compound	symmetry	system	functional	result
La2AgAl7	P4mm	-	DFT-r2SCAN	wavelength of the dip in R(λ) 480 nm; reflectance at the dip 57 %
KCe(CO3)(PO4)	P21	-	DFT-r2SCAN	EFG tensor eigenvalue Vzz for K 3.08 ×10²¹ V/m²; (Vxx − Vyy)/Vzz at the K site 0.62; K quadrupolar coupling magnitude 4.49 MHz; maximum potassium nuclear quadrupole resonance (NQR) frequency 2.39 MHz; EFG tensor eigenvalue Vzz for Ce 15.0 ×10²¹ V/m²; (Vxx − Vyy)/Vzz at the Ce site 0.65
NbRuIrZn	F-43m	-	DFT-r2SCAN	nearest-neighbour bond length d(Nb–Ir) 2.67 Å; nearest-neighbour bond length d(Nb–Ru) 2.67 Å; nearest-neighbour bond length d(Ru–Zn) 2.67 Å
Cs3ZrF7	Cm	-	DFT-HSE06	calculated bandgap energy 7.65 eV
CsAg2MoBr8	P-1	-	r2SCAN+U+rVV10	nearest-neighbour bond length d(Ag–Br) 2.59 Å; nearest-neighbour bond length d(Mo–Br) 2.61 Å; nearest-neighbour bond length d(Cs–Br) 3.69 Å
TiRuSi	Pnma	-	DFT-r2SCAN	heat of formation -0.87 eV atom⁻¹
TiP-type ZrAs	-	-	DFT-r2SCAN	shear modulus of elasticity 71.1 GPa; modulus of elasticity in tension 180 GPa; Poisson's ratio 0.26; theoretical density 6.73 g/cm³; B 126 GPa; elastic anisotropy (universal index) 0.81
Fe3Ir	Immm	193Ir Mössbauer spectrum	DFT-r2SCAN	Ir isomer shift δ (vs. Ir metal) 0.66 mm/s